Task: estimate the EAM (force field) result for Fe2CoPt7Ni4 [P4mm, no. 99].
Answer: K0 217 GPa

Task: estimate the EAM (force field) result for Fe2Pd6Cu [Fmmm, no. 69].
Answer: K0 178 GPa

Task: estimate the GGA-PBEsol result for TaAu5 [P4/mmm, no. 123].
Answer: K0 184 GPa

Task: estimate the GGA-PBEsol result for Pb2CdS2Se [P1] (remark: doubtful: it relaxed to a cell whose proportions differ from the given one's by over 8%).
Answer: K0 40 GPa

Task: estimate the GGA-PBEsol result for Co3Sn4 [R-3m, no. 166].
Answer: K0 123 GPa

Task: estimate the PET-OMat-S (machine-learned potential) result for Ca8Rh [Fm-3m, no. 225].
Answer: K0 18 GPa

Q: What does PET-OMat-S (machine-learned potential) give for YTaN2 [R-3m, no. 166]?
A: The K0 is 228 GPa.

Task: estimate the MACE-MPA-0+D3(BJ) (machine-learned potential) result for MgVI4 [P2/m].
Answer: K0 23 GPa

Q: What does GGA-PBEsol give for Pd2Si [P4/nmm]?
A: The K0 is 191 GPa.

Task: estimate the MACE-MPA-0 (machine-learned potential) result for V4Ni2Pd [Cmmm].
Answer: K0 170 GPa

Q: What does MEAM (force field) give for MnFe2Ni3 [C2/m, no. 12]?
A: The K0 is 176 GPa.

Task: estimate the PET-MAD-S 1.6 (machine-learned potential) result for La3Rh2AgIn3 [P-62m, no. 189].
Answer: K0 75 GPa

Q: What does PET-OMat-S+D3(BJ) (machine-learned potential) give for Sn2GeS2Se4 [C2/m, no. 12]?
A: The K0 is 37 GPa.

Task: estimate the GGA-PBEsol result for V2Nb2C3Si [P3m1, no. 156].
Answer: K0 252 GPa

Q: What does GGA-PBEsol give for Hf2TiRh3 [P4/mmm, no. 123]?
A: The K0 is 197 GPa.

Task: estimate the PET-OMat-S (machine-learned potential) result for RuPt8 [I4/mmm, no. 139].
Answer: K0 239 GPa

Task: estimate the GGA-PBEsol result for Pb6SeS5 [P-62m, no. 189].
Answer: K0 57 GPa

Task: estimate the GGA-PBEsol result for Na3LuCl6 [R-3, no. 148].
Answer: K0 23 GPa

Q: What does PET-OMAD-S (machine-learned potential) give for TiSiSb [P4/nmm, no. 129]?
A: The K0 is 113 GPa.

Task: estimate the GGA-PBEsol result for Pb4SnSSe4 [C2/m, no. 12].
Answer: K0 55 GPa

Q: What does GGA-PBEsol give for MgAl2B6 [P6/mmm, no. 191]?
A: The K0 is 185 GPa.

Q: What does GGA-PBEsol give for BaSr2Te2S [C2/c, no. 15]?
A: The K0 is 38 GPa.

Q: What does PET-OMat-S (machine-learned potential) give for CoCu [R3m, no. 160]?
A: The K0 is 166 GPa.

Task: estimate the GGA-PBEsol result for ScPd4As2 [P42/mnm, no. 136].
Answer: K0 153 GPa

Q: What does MACE-MPA-0 (machine-learned potential) give for BaSr2S3 [C2/c, no. 15]?
A: The K0 is 45 GPa.

Q: What does WC give for Mg2C [Fm-3m, no. 225]?
A: The K0 is 95 GPa.
When it is measured, the bulk modulus is 87 GPa (cubic).

Task: estimate the PET-OMat-S (machine-learned potential) result for SnPb5SeS5 [Pm, no. 6].
Answer: K0 40 GPa

Q: What does PET-OMat-S (machine-learned potential) give for Co5RuNi6Cu3 [P31m, no. 157]?
A: The K0 is 172 GPa.

Q: What does PET-OMAD-S (machine-learned potential) give for In2Ga6AsPSb6 [Imm2]?
A: The K0 is 51 GPa.

Q: What does r²SCAN give for YInS2 [R3m, no. 160]?
A: The K0 is 38 GPa.

Q: What does r²SCAN+D3(BJ) give for SiTe [Cmc21, no. 36]?
A: The K0 is 28 GPa.

Q: What does SevenNet-0+D3(BJ) (machine-learned potential) give for Ga2BAs2Sb [Imm2]?
A: The K0 is 77 GPa.